Simulation summary

compound & space group & case & functional & remark & result \\
\hline
hexagonal VIr$_3$ & P6$_3$/mmc & - & OFR2 & - & density of electronic states g(E) within roughly 0.2 eV on either side of the Fermi level 0.399 states/eV per atom \\
cubic TiMnRuSn(110) slab & F-43m & 8.7-Å-thick slab & MVS & doubtful & density of electronic states g(E) within roughly 0.2 eV on either side of the Fermi level 0.663 states/eV per atom; spin polarization near the Fermi level -10.64 %; highest spin magnetic moment among all atomic sites 3.871 μB \\
PtAuGa$_2$ & - & (110)-oriented film, thickness ≈ 9 Å, indices referred to the ordered cell, In substituted for the outermost Ga & DFT (r2SCAN) & doubtful & density of electronic states g(E) within roughly 0.2 eV on either side of the Fermi level 0.466 states/eV per atom \\
Ti2NbZn & I4/mmm & - & hybrid DFT (HSE06) & - & density of electronic states g(E) within roughly 0.2 eV on either side of the Fermi level 0.777 states/eV per atom; average electron speed at the Fermi level 3.579 10⁵ m/s \\
cubic ScHfIrCu(110) slab & F-43m & 11.4-Å-thick slab & hybrid DFT (HSE06) & - & density of electronic states g(E) within roughly 0.2 eV on either side of the Fermi level 0.533 states/eV per atom \\
HfN & - & (11-20) film, about 8 Å thick, with Ti for the outermost Hf & hybrid DFT (HSE06) & - & density of electronic states g(E) within roughly 0.2 eV on either side of the Fermi level 0.265 states/eV per atom \\
monoclinic La$_2$AgSi(010) slab & P2$_1$/m & 8.8-Å-thick slab & hybrid DFT (HSE06) & - & density of electronic states g(E) within roughly 0.2 eV on either side of the Fermi level 0.704 states/eV per atom \\
Hf6In5Sb & Cmmm & (010) surface, 19.8 Å film & DFT (r2SCAN) & - & density of electronic states g(E) within roughly 0.2 eV on either side of the Fermi level 0.575 states/eV per atom \\
WTi$_2$O$_6$ & - & (10-10)-oriented film, thickness ≈ 13 Å, indices referred to the ordered cell, Mo substituted for the outermost Ti & DFT (PBEsol) & - & density of electronic states g(E) within roughly 0.2 eV on either side of the Fermi level 0.560 states/eV per atom; spin polarization near the Fermi level 4.40 %; highest spin magnetic moment among all atomic sites 0.086 μB \\
tetragonal MoCu(110) slab & P4/mmm & 5.4-Å-thick slab & DFT (LDA) & - & density of electronic states g(E) within roughly 0.2 eV on either side of the Fermi level 1.441 states/eV per atom \\
orthorhombic TiV$_2$C(010) slab & Cmcm & 4.3-Å-thick slab & rMS-RPBEl & - & density of electronic states g(E) within roughly 0.2 eV on either side of the Fermi level 1.101 states/eV per atom \\
triclinic Ta$_3$W$_2$Mo$_2$(010) slab & P-1 & 6.0-Å-thick slab & DFT (PBEsol) & - & density of electronic states g(E) within roughly 0.2 eV on either side of the Fermi level 1.321 states/eV per atom \\
InBiO$_2$ & - & (10-10)-oriented film, thickness ≈ 9 Å, indices referred to the ordered cell, Sb substituted for the outermost Bi & DFT (PBEsol) & doubtful & density of electronic states g(E) within roughly 0.2 eV on either side of the Fermi level 0.216 states/eV per atom \\
Mn$_2$ZrGe$_2$ & - & (100)-oriented film, thickness: approx. 8 Å, indexing: ordered cell & hybrid DFT (HSE06) & - & density of electronic states g(E) within roughly 0.2 eV on either side of the Fermi level 0.266 states/eV per atom; spin polarization near the Fermi level -16.24 %; highest spin magnetic moment among all atomic sites 3.934 μB \\
monoclinic Ag$_5$SnSe$_6$(010) slab & C2/m & 5.8-Å-thick slab & hybrid DFT (HSE06) & - & density of electronic states g(E) within roughly 0.2 eV on either side of the Fermi level 0.320 states/eV per atom \\
cubic Y$_2$PdGa & Fm-3m & - & DFT (r2SCAN) & - & density of electronic states g(E) within roughly 0.2 eV on either side of the Fermi level 0.612 states/eV per atom; average electron speed at the Fermi level 4.868 10⁵ m/s \\